* Al3 As3 In1 P1 in #38, +1.5% shear, axes [100] and [001]: r2SCAN meta-GGA strong-absorption onset (α = 10 μm⁻¹) 2.844 eV, reflectance at 589 nm 29.89 %, index of refraction at 589 nm 3.411, 589 nm extinction coefficient 0.058, index of refraction at 193 nm 1.456, 193 nm extinction coefficient 2.653
* α-quartz silicon(IV) oxide in #154, +1.2% shear, axes [11-20] and [0001]: GGA-PBEsol strong-absorption onset (α = 10 μm⁻¹) 7.508 eV, reflectance at 589 nm 5.390 %, index of refraction at 589 nm 1.605, 589 nm extinction coefficient 0.000, index of refraction at 193 nm 1.812, 193 nm extinction coefficient 0.001 [measured: unstrained SiO2 (quartz, P3121): refractive index = 1.544 (optical frequencies)]
* stannite CZSiS in #121, +0.8% biaxial strain parallel to (110): r2SCAN meta-GGA strong-absorption onset (α = 10 μm⁻¹) 2.970 eV, reflectance at 589 nm 23.71 %, index of refraction at 589 nm 2.896, 589 nm extinction coefficient 0.074, index of refraction at 193 nm 2.454, 193 nm extinction coefficient 1.473
* ε-iron monosilicide, -3% biaxial strain parallel to (110): mBJ strong-absorption onset (α = 10 μm⁻¹) 0.953 eV, reflectance at 589 nm 50.52 %, index of refraction at 589 nm 4.815, 589 nm extinction coefficient 2.260, index of refraction at 193 nm 2.848, 193 nm extinction coefficient 2.342
* Ag1 Cu1 Se4 Si1 Zn1 in #82: SCAN0 strong-absorption onset (α = 10 μm⁻¹) 3.301 eV, reflectance at 589 nm 21.54 %, index of refraction at 589 nm 2.732, 589 nm extinction coefficient 0.007, index of refraction at 193 nm 2.586, 193 nm extinction coefficient 1.679
* Bi1 Ga1 S3 Se2 Sn2 in #8: GGA-PBEsol strong-absorption onset (α = 10 μm⁻¹) 1.427 eV, reflectance at 589 nm 50.36 %, index of refraction at 589 nm 4.602, 589 nm extinction coefficient 2.387, index of refraction at 193 nm 1.291, 193 nm extinction coefficient 1.949
* Ag1 Cu1 F2 Pb2 S2 in #115: r2SCAN meta-GGA strong-absorption onset (α = 10 μm⁻¹) 1.954 eV, reflectance at 589 nm 32.64 %, index of refraction at 589 nm 3.373, 589 nm extinction coefficient 0.952, index of refraction at 193 nm 2.133, 193 nm extinction coefficient 1.790
* Na2LiSbSe4 in I-4, on the lattice of Na2LiPSe4: r2SCAN meta-GGA strong-absorption onset (α = 10 μm⁻¹) 2.383 eV, reflectance at 589 nm 24.80 %, index of refraction at 589 nm 2.982, 589 nm extinction coefficient 0.069, index of refraction at 193 nm 1.887, 193 nm extinction coefficient 1.400
* cesium hexafluorobromate(V) in #166: r2SCAN meta-GGA strong-absorption onset (α = 10 μm⁻¹) 4.139 eV, reflectance at 589 nm 8.189 %, index of refraction at 589 nm 1.802, 589 nm extinction coefficient 0.000, index of refraction at 193 nm 1.383, 193 nm extinction coefficient 0.315
* F7 Ga1 Rb1 Sc1 in #38: GW (G0W0@r²SCAN) strong-absorption onset (α = 10 μm⁻¹) 10.11 eV, reflectance at 589 nm 3.238 %, index of refraction at 589 nm 1.439, 589 nm extinction coefficient 0.000, index of refraction at 193 nm 1.506, 193 nm extinction coefficient 0.000
* C3 Si2 in #12: GGA-PBEsol strong-absorption onset (α = 10 μm⁻¹) 2.400 eV, reflectance at 589 nm 32.90 %, index of refraction at 589 nm 3.667, 589 nm extinction coefficient 0.278, index of refraction at 193 nm 2.922, 193 nm extinction coefficient 2.359
* Pb5 S2 Se1 Te2 in #107: r2SCAN meta-GGA (remark: doubtful) strong-absorption onset (α = 10 μm⁻¹) 1.454 eV
* I1 K1 Ni1 O6 in #149, uniaxial [0001] strain of +2.4%: mTASK strong-absorption onset (α = 10 μm⁻¹) 2.365 eV, reflectance at 589 nm 19.83 %, index of refraction at 589 nm 2.604, 589 nm extinction coefficient 0.069, index of refraction at 193 nm 1.259, 193 nm extinction coefficient 0.659
* Na3LaAs2 in P-3m1: evGW0@r²SCAN (remark: doubtful: the result may have an error that comes from the set-up or the analysis) strong-absorption onset (α = 10 μm⁻¹) 2.627 eV, reflectance at 589 nm 28.78 %, index of refraction at 589 nm 3.315, 589 nm extinction coefficient 0.000, index of refraction at 193 nm 1.276, 193 nm extinction coefficient 2.372
* Al4 Ba1 Pb1 Se4 Te4 in #21, at the lattice parameters of BaCaAl4Se4Te4: HSE12 strong-absorption onset (α = 10 μm⁻¹) 3.430 eV, reflectance at 589 nm 21.60 %, index of refraction at 589 nm 2.737, 589 nm extinction coefficient 0.000, index of refraction at 193 nm 2.198, 193 nm extinction coefficient 2.066
* Rb2TiClBr5 in I4mm, on the lattice of Rb2ZrClBr5: HSE06 hybrid DFT strong-absorption onset (α = 10 μm⁻¹) 3.188 eV, reflectance at 589 nm 10.71 %, index of refraction at 589 nm 1.973, 589 nm extinction coefficient 0.000, index of refraction at 193 nm 2.038, 193 nm extinction coefficient 0.398
* Li3AsO4 in P-43n, +1.5% biaxial strain in the (001) plane: GGA-PBEsol strong-absorption onset (α = 10 μm⁻¹) 4.692 eV, reflectance at 589 nm 8.896 %, index of refraction at 589 nm 1.850, 589 nm extinction coefficient 0.000, index of refraction at 193 nm 1.934, 193 nm extinction coefficient 0.764
* Na2 Se4 Si1 Zn1 in #121: DD-r²SCANH strong-absorption onset (α = 10 μm⁻¹) 4.334 eV, reflectance at 589 nm 14.10 %, index of refraction at 589 nm 2.203, 589 nm extinction coefficient 0.000, index of refraction at 193 nm 2.401, 193 nm extinction coefficient 1.276
* Bi2 Cl1 La1 O4 in #123, +1% biaxial strain parallel to (001): HISS strong-absorption onset (α = 10 μm⁻¹) 4.291 eV, reflectance at 589 nm 14.47 %, index of refraction at 589 nm 2.228, 589 nm extinction coefficient 0.000, index of refraction at 193 nm 2.810, 193 nm extinction coefficient 1.033
* cubic potassium metaniobate, uniaxial [001] strain of +2%: AK13 strong-absorption onset (α = 10 μm⁻¹) 2.691 eV, reflectance at 589 nm 20.60 %, index of refraction at 589 nm 2.662, 589 nm extinction coefficient 0.000, index of refraction at 193 nm 1.584, 193 nm extinction coefficient 0.771 [measured: unstrained KNbO3 (Amm2): refractive index = 2.3]
* carborundum in #156, +1.5% shear, axes [11-20] and [0001]: MVS strong-absorption onset (α = 10 μm⁻¹) 5.273 eV, reflectance at 589 nm 19.43 %, index of refraction at 589 nm 2.576, 589 nm extinction coefficient 0.000, index of refraction at 193 nm 3.746, 193 nm extinction coefficient 0.936 [measured: unstrained SiC (phase not stated): refractive index = 2.6 (at 1550 nm, approximate)]
* Ba1 La1 Nb1 O6 Sr1 in #8: B1WC strong-absorption onset (α = 10 μm⁻¹) 5.284 eV, reflectance at 589 nm 12.35 %, index of refraction at 589 nm 2.083, 589 nm extinction coefficient 0.000, index of refraction at 193 nm 1.995, 193 nm extinction coefficient 1.224
* Ge1 Hf1 O3 in #221: HSEsol strong-absorption onset (α = 10 μm⁻¹) 3.303 eV, reflectance at 589 nm 22.01 %, index of refraction at 589 nm 2.768, 589 nm extinction coefficient 0.000, index of refraction at 193 nm 1.710, 193 nm extinction coefficient 1.759
* Hg2 Mg2 S3 Se1 in #160: mBJ strong-absorption onset (α = 10 μm⁻¹) 2.935 eV, reflectance at 589 nm 16.54 %, index of refraction at 589 nm 2.342, 589 nm extinction coefficient 0.236, index of refraction at 193 nm 2.543, 193 nm extinction coefficient 0.735
* Au1 Cs5 O2 Te1 in #123, +1.5% uniaxial deformation along [001], cell otherwise fixed: ωB97X strong-absorption onset (α = 10 μm⁻¹) 7.339 eV, reflectance at 589 nm 5.828 %, index of refraction at 589 nm 1.637, 589 nm extinction coefficient 0.000, index of refraction at 193 nm 1.899, 193 nm extinction coefficient 0.002
* Pb3ZnS4 in P-43m, on the lattice of Pb3ZnSe4: GGA-PBEsol strong-absorption onset (α = 10 μm⁻¹) 1.786 eV, reflectance at 589 nm 30.57 %, index of refraction at 589 nm 3.266, 589 nm extinction coefficient 0.785, index of refraction at 193 nm 1.209, 193 nm extinction coefficient 1.522
* Co2 Cr1 Ga1 O6 in #146, +1.6% biaxial strain parallel to (0001): GGA-PBEsol strong-absorption onset (α = 10 μm⁻¹) 0.694 eV, reflectance at 589 nm 39.92 %, index of refraction at 589 nm 2.044, 589 nm extinction coefficient 2.084, index of refraction at 193 nm 1.785, 193 nm extinction coefficient 1.509
* α-PbO2-type tin(IV) oxide, (100) in-plane biaxial strain of -4.5%, no out-of-plane cell relaxation: SOGGA strong-absorption onset (α = 10 μm⁻¹) 4.045 eV, reflectance at 589 nm 14.06 %, index of refraction at 589 nm 2.200, 589 nm extinction coefficient 0.006, index of refraction at 193 nm 2.401, 193 nm extinction coefficient 0.622 [measured: unstrained SnO2 (P42/mnm): refractive index = 1.997 (at 589 nm)]
* Al5 As5 In1 Sb1 in #156, pressure: 1 GPa: HSE06 hybrid DFT strong-absorption onset (α = 10 μm⁻¹) 3.237 eV, reflectance at 589 nm 27.16 %, index of refraction at 589 nm 3.176, 589 nm extinction coefficient 0.029, index of refraction at 193 nm 1.697, 193 nm extinction coefficient 2.819
* H6 Mg1 Pb1 Sr1 in #156, +1.2% shear, axes [0001] and [1-100]: GGA-PBEsol strong-absorption onset (α = 10 μm⁻¹) 2.602 eV, reflectance at 589 nm 31.82 %, index of refraction at 589 nm 3.585, 589 nm extinction coefficient 0.106, index of refraction at 193 nm 1.476, 193 nm extinction coefficient 1.778
* Rb2NbSeCl5 in I4mm: HSE06 hybrid DFT strong-absorption onset (α = 10 μm⁻¹) 3.171 eV, reflectance at 589 nm 11.63 %, index of refraction at 589 nm 2.035, 589 nm extinction coefficient 0.000, index of refraction at 193 nm 1.844, 193 nm extinction coefficient 0.702
* Cl4 Cs1 K2 Tl1 in #10, +1% biaxial strain parallel to (010): PBEsol0 strong-absorption onset (α = 10 μm⁻¹) 5.956 eV, reflectance at 589 nm 6.136 %, index of refraction at 589 nm 1.659, 589 nm extinction coefficient 0.000, index of refraction at 193 nm 2.231, 193 nm extinction coefficient 0.389